First-principles data

1. USbO5 (C2/c): r2SCAN+U formation energy per atom -2.6 eV/atom
2. MoLiSe2 (P-1): HSE06+D3 computed minimum vertical gap between the valence and conduction bands 1.29 eV, computed band gap in the presence of spin-orbit coupling 1.19 eV, theoretical density 6.62 g/cm3, signed distance to the hull of all other phases (positive above) 63 meV/atom